We ran HSE06 on ScY2P (R-3m) (remark: doubtful: it includes the strain energy of another functional's geometry) and found that its ΔHf is -0.7 eV/atom. When α-rhombohedral B (+1.2% biaxial strain in the (0001) plane) is calculated with r2SCAN, the ε⊥ (normal to the (0001) plane) is -0.150 %. When orthorhombic V₅Pt (Cmmm, no. 65) is calculated with PBEsol, the crystal density is 9.437 g/cm³, the nearest-neighbor distance averaged over all atoms is 2.509 Å, the lattice parameter along the a axis is 4.284 Å, the lattice parameter b is 12.27 Å, the cell parameter along the c axis is 3.012 Å and the average distance from the V site to its first coordination shell is 2.721 Å. When tetragonal FeCo₄ (I4/m, no. 87) is calculated with PBEsol, the ΔHf is 0.0 eV/atom.